compound & case & theory & remark & result \\
\hline
the reaction CH3NC(CH3)NCH2* + O* → CH3NC(CH3)NCH* + OH* on Ru(10-11) & - & rev-vdW-DF2 & this method missed its lab check & activation barrier from the separately adsorbed reactants 1.32 eV \\
reaction of adsorbed N2H4 with adsorbed Br to give adsorbed NH2NH and adsorbed HBr on Mo(110) pre-covered with 3.6 Br atoms per nm² & 1.12 nm² surface supercell & rev-vdW-DF2 & this method missed its lab check on clean surfaces' barriers & activation barrier from the separately adsorbed reactants 2.05 eV; reverse activation barrier from the separately adsorbed products 0.74 eV \\
CHCHCHCHCHCH + O → CHCHCHCHCHC + OH reaction with all species adsorbed on Rh(111) & - & rev-vdW-DF2 & this method missed its lab check & activation barrier from the separately adsorbed reactants 1.41 eV \\
the reaction cyclo[C(O)CHCHCHCHCHCHCH]* + O* → cyclo[C(O)CCHCHCHCHCHCH]* + OH* on Cu(111) & - & RPBE//rev-vdW-DF2 & - & activation barrier from the separately adsorbed reactants 1.02 eV \\